[r²SCAN+rVV10] clean Si(001)-2×1, reaction PH3(g) → PH2* + H* (dissociative adsorption; PH2 goes to the Si atom and H to the Ge atom) at neighbouring atoms of two dimers in one row (bare Si and bare Ge), 2.36 nm² cell: P-Si distance at the transition state (a bond that the reaction forms) = 2.26 Å, H-Ge distance at the transition state (a bond that the reaction forms) = 1.81 Å, P-H distance at the transition state (a bond that the reaction breaks) = 1.80 Å, lower bound on the transition state's imaginary frequency = 879 cm-1
[r²SCAN+rVV10] Cl-terminated Si(001)-(2×1) with rebonded SB steps, reaction PH3(g) + Cl* → PH2* + HCl(g) (exchange with a surface group; the two bonds swap partners) at a surface Si atom that is rebonded to a step, 4.73 nm² surface cell (remark: the saddle covers only a later part of the step): P-Si distance at the transition state (a bond that the reaction forms) = 2.27 Å, H-Cl distance at the transition state (a bond that the reaction forms) = 1.60 Å, P-H distance at the transition state (a bond that the reaction breaks) = 1.63 Å, Si-Cl distance at the transition state (a bond that the reaction breaks) = 3.73 Å, lower bound on the transition state's imaginary frequency = 443 cm-1
[r²SCAN+rVV10] adsorbate-free Si0.75Ge0.25(001)-(2×1) with its in-plane lattice constrained to that of Si (−1.0%), reaction PH3(g) → PH2* + H* (dissociative adsorption; PH2 goes to the Si atom and H to the Ge atom) at the two atoms of one dimer (bare Si and bare Ge), 2.36 nm² surface cell (remark: one random arrangement of the alloy): P-Si distance at the transition state (a bond that the reaction forms) = 2.28 Å, H-Ge distance at the transition state (a bond that the reaction forms) = 1.97 Å, P-H distance at the transition state (a bond that the reaction breaks) = 1.63 Å, lower bound on the transition state's imaginary frequency = 905 cm-1
[r²SCAN+rVV10] otherwise H-passivated 4H-SiC(000-1) surface with bilayer-high steps, reaction PH3(g) → PH2* + H* (dissociative adsorption; PH2 goes to the Si atom and H to the C atom) at an atom of a step's edge and a top atom bonded to it (bare Si and bare C), 2.62 nm² surface cell: P-Si distance at the transition state (a bond that the reaction forms) = 2.35 Å, H-C distance at the transition state (a bond that the reaction forms) = 1.82 Å, P-H distance at the transition state (a bond that the reaction breaks) = 1.56 Å, lower bound on the transition state's imaginary frequency = 1023 cm-1